(010)-oriented Ir$_5$Pt surface (Cmmm), slab thickness = 11.6 Å by r2SCAN → mean distance to the nearest neighbour 2.674 Å, distance between the film's outermost nuclei 9.524 Å, shortest distance between two atoms 2.665 Å
(001)-oriented Y$_2$FeC$_2$ surface (C2/m), slab thickness = 22.5 Å by PBEsol → mean distance to the nearest neighbour 2.043 Å, distance between the film's outermost nuclei 21.17 Å, shortest distance between two atoms 1.762 Å
Y$_2$Sb, (001) surface slab, ~8 Å thick, outermost Y replaced by Lu by PBEsol → mean distance to the nearest neighbour 3.126 Å, height between the outermost atoms 5.267 Å, distance from a replaced site to the nearest atom of the rest of the film 3.128 Å
HfZr$_2$S$_6$ (R$\bar{3}$), atomically thin sheet, 2-layer by HSE06+D3 → mean distance to the nearest neighbour 2.540 Å, height between the outermost atoms 8.936 Å, mean spacing of the layers 6.062 Å
Mg3Y3Pt2Al (P-62m), (10-10) surface, 12.9 Å film by r2SCAN → mean distance to the nearest neighbour 2.790 Å, distance between the film's outermost nuclei 11.61 Å, shortest distance between two atoms 2.665 Å
(010)-oriented BaCu$_2$HfSe$_4$ surface (I222), slab thickness = 11.5 Å by HSE06 → mean distance to the nearest neighbour 2.485 Å, distance between the film's outermost nuclei 10.91 Å, shortest distance between two atoms 2.305 Å
HfTa4Ir5 (P4/mmm), (110) surface, 4.1 Å film by r2SCAN → mean distance to the nearest neighbour 2.647 Å, distance between the film's outermost nuclei 2.323 Å, shortest distance between two atoms 2.592 Å
(001)-oriented WIrCo$_2$ surface (Cmcm), slab thickness = 8.3 Å by r2SCAN → mean distance to the nearest neighbour 2.511 Å, distance between the film's outermost nuclei 6.290 Å, shortest distance between two atoms 2.489 Å
(101)-oriented Ti$_2$TaNi$_2$Al$_5$ surface (P4/mbm), slab thickness = 3.6 Å by r2SCAN → mean distance to the nearest neighbour 2.454 Å, distance between the film's outermost nuclei 3.331 Å, shortest distance between two atoms 2.365 Å
YSi$_2$, (110) surface slab, ~8 Å thick, outermost Y replaced by La by PBEsol → mean distance to the nearest neighbour 2.549 Å, height between the outermost atoms 6.957 Å, distance from a replaced site to the nearest atom of the rest of the film 2.920 Å
(11$\bar{2}$0)-oriented ScPd$_2$AgGa$_2$ surface (P$\bar{3}$m1), slab thickness = 8.8 Å by r2SCAN → mean distance to the nearest neighbour 2.622 Å, distance between the film's outermost nuclei 6.725 Å, shortest distance between two atoms 2.513 Å
(10$\bar{1}$0)-oriented Ti$_3$Co$_2$Al$_3$ surface (P$\bar{6}$2m), slab thickness = 11.6 Å by r2SCAN → mean distance to the nearest neighbour 2.479 Å, distance between the film's outermost nuclei 10.38 Å, shortest distance between two atoms 2.316 Å